When Co1 Ge1 Ta1 (#215) is calculated with optPBE-vdW (remark: doubtful: the average over energy may be far from the value at the Fermi level itself, and can even change the other way), the density of states within about 0.4 eV of the Fermi level is 0.598 states/eV per atom. We ran DFT (PBEsol) on V_Ca⁰ (site 1 of 3) in Ag6 Ca5 Sr1 (#10) (cell size N_atoms = 24) and found that its density of states within about 0.4 eV of the Fermi level is 0.611 states/eV per atom. When Co1 Fe2 Ni9 (#123) is calculated with r2SCAN+rVV10, the density of states within about 0.4 eV of the Fermi level is 0.768 states/eV per atom, the spin polarisation near the Fermi level is -65.28 % and the largest spin moment on one atom is 3.182 μB. When V_Zn⁰ (5-fold site) in Ga4 Si1 Sr2 Zn3 (#115) (cell size N_atoms = 30) is calculated with BEEF-vdW, the density of states within about 0.4 eV of the Fermi level is 0.381 states/eV per atom. We ran DFT (r2SCAN) on Hf_Sr (next to 4 P and 3 Pt) in P1 Pt3 Sr4 (#25) (substituted fraction x = 1/16) and found that its density of states within about 0.4 eV of the Fermi level is 0.362 states/eV per atom. When a neutral Ni-on-Pt antisite in Hf3Pt2NiAl3 (P31m) (27-atom cell) is calculated with AM05, the density of states within about 0.4 eV of the Fermi level is 0.401 states/eV per atom. We ran DFT-LDA on N4 Ti1 V1 Zr2 (#160) and found that its density of states within about 0.4 eV of the Fermi level is 0.523 states/eV per atom. When Pd_Cr in Cu3Au-type CrPt₃ (substituted fraction x = 1/8) is calculated with HSE12s, the density of states within about 0.4 eV of the Fermi level is 0.681 states/eV per atom, the spin polarisation near the Fermi level is 13.87 %, the net spin moment of the cell is 32.21 μB and the largest spin moment on one atom is 3.677 μB. We ran MVS on Al_B in B2 Ca1 O6 Y1 (#148) (substituted fraction x = 1/8) and found that its density of states within about 0.4 eV of the Fermi level is 0.527 states/eV per atom. We ran DFT (PBEsol) on Sn_Te⁰ (7-fold site) in Pd1 Sn1 Te4 (#10) (cell size N_atoms = 24) and found that its density of states within about 0.4 eV of the Fermi level is 0.437 states/eV per atom. We ran AM05 on Ta substituting for Ge in FeGe2 (I4/mcm) (1 in 16) and found that its density of states within about 0.4 eV of the Fermi level is 0.607 states/eV per atom, its spin polarisation near the Fermi level is -25.49 %, its net spin moment of the cell is 9.002 μB and its largest spin moment on one atom is 1.410 μB. We ran TM on In1 Mg1 Rh2 (#123) and found that its density of states within about 0.4 eV of the Fermi level is 0.359 states/eV per atom. When Hf2 Mo1 Pt1 Si2 (#26) is calculated with DFT (PBEsol), the density of states within about 0.4 eV of the Fermi level is 0.680 states/eV per atom. We ran DFT (r2SCAN) on a neutral In-on-Pd antisite (site 1 of 6) in Pd15AuIn4 (P4/mmm) (40-atom cell) (remark: doubtful) and found that its density of states within about 0.4 eV of the Fermi level is 0.657 states/eV per atom. When In_Pd in Al1 Cu2 Ga1 Pd2 Zr2 (#115) (25% In doping) is calculated with r2SCAN+SOC, the density of states within about 0.4 eV of the Fermi level is 0.313 states/eV per atom. We ran SCAN+rVV10 on LaRhBN (P4/nmm) and found that its density of states within about 0.4 eV of the Fermi level is 0.192 states/eV per atom. When Zn_Au in Au1 Cr4 Ga1 S8 (#216) (substituted fraction x = 1/4) is calculated with hybrid DFT (HSE06) (remark: not the ground state), the density of states within about 0.4 eV of the Fermi level is 0.058 states/eV per atom, the net spin moment of the cell is 47 μB and the largest spin moment on one atom is 2.902 μB. When Ag1 Co2 Zr3 (#123) is calculated with DFT (r2SCAN) (remark: doubtful: the cells may be in different spin or electronic states, so their differences needn't come from the stated change), the density of states within about 0.4 eV of the Fermi level is 1.124 states/eV per atom. We ran DFT (PBEsol) on Se substituting for P (4-fold site) in Sr3Ag2Zn2P4 (P-3m1) (1 in 16) and found that its density of states within about 0.4 eV of the Fermi level is 0.167 states/eV per atom. We ran rVV10 on V_Se⁰ (site 4 of 7) in S3 Se7 Sn3 Zr2 (#1) (cell size N_atoms = 30) (remark: doubtful: it relaxed to a cell whose proportions differ from the given one's by over 8%) and found that its density of states within about 0.4 eV of the Fermi level is 0.207 states/eV per atom. We ran hybrid DFT (HSE06) on Zr_Sr (14-fold site) in As3 Sr5 (#193) (substituted fraction x = 1/30) and found that its density of states within about 0.4 eV of the Fermi level is 0.254 states/eV per atom. We ran hybrid DFT (HSE06) on Oᵢ⁰ in As1 O6 Pb1 Pt1 (#149) (cell size N_atoms = 27) and found that its density of states within about 0.4 eV of the Fermi level is 0.143 states/eV per atom. When IrAl3 (P63/mmc) is calculated with HSEsol, the density of states within about 0.4 eV of the Fermi level is 0.172 states/eV per atom. When Zr_Au in B11 TiAu (substituted fraction x = 1/16) is calculated with DFT (r2SCAN), the density of states within about 0.4 eV of the Fermi level is 0.672 states/eV per atom. We ran rev-vdW-DF2 on Mo_Ta (next to 3 Ge, 5 Si, 2 Ta and 2 Ti) in Ge3 Si5 Ta2 Ti6 (#6) (substituted fraction x = 1/4) and found that its density of states within about 0.4 eV of the Fermi level is 0.606 states/eV per atom. When V_Sn⁰ (site 3 of 3) in In1 La2 Pd3 Sn4 (#115) (cell size N_atoms = 30) is calculated with hybrid DFT (HSE06), the density of states within about 0.4 eV of the Fermi level is 0.380 states/eV per atom. We ran hybrid DFT (HSE06) on Si_Al (next to 4 Al, 2 Nb and 6 Ti) in Al6 Nb1 Ti5 (#71) (substituted fraction x = 1/18) and found that its density of states within about 0.4 eV of the Fermi level is 0.491 states/eV per atom. We ran r2SCAN+rVV10 on V_Ni⁰ in Co2 Ir1 Ni1 (#119) (cell size N_atoms = 32) and found that its density of states within about 0.4 eV of the Fermi level is 0.792 states/eV per atom, its spin polarisation near the Fermi level is -46.74 %, its net spin moment of the cell is 44.88 μB and its largest spin moment on one atom is 2.144 μB. We ran r2SCAN+D3(BJ) on Sc_Ti in perovskite Ti₃AlC (substituted fraction x = 1/24) and found that its density of states within about 0.4 eV of the Fermi level is 0.604 states/eV per atom. When V_Zr⁰ in In1 Ni1 Se3 Zr1 (#63) (cell size N_atoms = 36) is calculated with hybrid DFT (HSE06), the density of states within about 0.4 eV of the Fermi level is 0.416 states/eV per atom. When Ni1 Pt1 Sc1 Sn1 (#216) is calculated with hybrid DFT (HSE06), the density of states within about 0.4 eV of the Fermi level is 0.391 states/eV per atom. When Mg2RhAu (P4/mmm) is calculated with DFT (PBEsol), the density of states within about 0.4 eV of the Fermi level is 0.288 states/eV per atom.